1. a free-standing (001) film of 6 cation layers cut from tetragonal (P42/nmc) ZrO2, indexed on a 3.6 × 3.6 × 5.2 Å cell, with 1 × (O replaced by NH) on each face per 26 Å² cell: one-shot HSE06 on r²SCAN+rVV10 orbitals and geometries (remark: not checked against measurements; sensitive to the arrangement of H) ionisation potential shift relative to the clean slab (measured from the bulk valence band maximum, averaged over the two faces) -0.98 eV
2. vacuum-separated HfO2 (110) slab containing 4 cation planes and constructed from the nonpolar orthorhombic structure (space group Pbcn), indexing cell 4.9 Å × 5.7 Å × 5.2 Å, H2O uptake of 2 per 39 Å² per side: one-shot HSE06 on r²SCAN+rVV10 orbitals and geometries (remark: not checked against measurements; sensitive to the arrangement of H) ionisation potential shift relative to the clean slab (measured from the bulk valence band maximum, averaged over the two faces) 0.32 eV
3. free-standing Hf0.5Zr0.5O2 slab (parent phase: polar orthorhombic Pca21, orientation: (111), cation layers: 5), polar axis [001], Hf planes alternating with Zr planes, adsorbed F⁻ (positive face) and F on O sites (negative face), each at a coverage of 2 per 45 Å²: one-shot HSE06 on r²SCAN+rVV10 orbitals and geometries (remark: not checked against measurements; it may have no barrier to the lower form; only metastable) ionisation potential shift relative to the clean slab (measured from the bulk valence band maximum, averaged over the two faces) -0.66 eV